Simulation summary

Calculations on SnNiRhLaAs(100) (P4/nmm) (8.6 Å film) with PET-OMat-S (machine-learned potential) yield a surface energy γ of 0.81 J m-2.

With EAM (force field), we obtain for W₄Ti (I4/m) a C44 of 140.0 GPa, a Poisson's ratio ν_H in the Hill approximation of 0.277, a polycrystalline P-wave velocity of 5.099 km/s, a polycrystalline transverse sound velocity of 2.834 km/s and a Debye characteristic temperature from elastic data of 371.5 K.

Calculations on Sr4Au6AlGa (Fmm2) with HSE12s yield a DOS near E_F (about ±0.4 eV) of 0.473 states/eV per atom.

With HSE06, we obtain for a neutral phosphorus antisite on the gallium site (4-fold site) in Al₄Ga₂N₃P₃ (Cm) (24-atom cell, from the pure elements) (remark: doubtful: it includes the strain energy of another functional's geometry) a ΔE_f of 2.34 eV.

With PBEsol, we obtain for BiAcK₂Te₄ (P2/m) a Voigt–Reuss–Hill shear modulus of 14.32 GPa, a Hill-averaged Young's modulus of 36.29 GPa, a Poisson's ratio ν_H in the Hill approximation of 0.268, a polycrystalline P-wave velocity of 2.847 km/s, a polycrystalline transverse sound velocity of 1.604 km/s and a Debye characteristic temperature from elastic data of 157.7 K.

Calculations on Ga₂Ni₂Ca (P4/nmm) with PET-OMat-S (machine-learned potential) yield a C44 of 31.89 GPa, a Poisson's ratio ν_H in the Hill approximation of 0.393, a polycrystalline P-wave velocity of 4.303 km/s, a polycrystalline transverse sound velocity of 1.804 km/s and a Debye characteristic temperature from elastic data of 236.8 K.

Calculations on substitutional bismuth on the hafnium site (site 1 of 2) in TaHf₂TiSe₈ (P2/m) (1 in 4) with optB88-vdW (remark: doubtful: it includes the strain energy of another functional's geometry) yield a ΔE_sub of 4.49 eV.

Calculations on In2Ga2AlN5 (C2) with PBEsol (remark: doubtful) yield a direction-averaged optical dielectric constant of 6.771 and a zero-frequency electronic refractive index (directional average) of 2.602.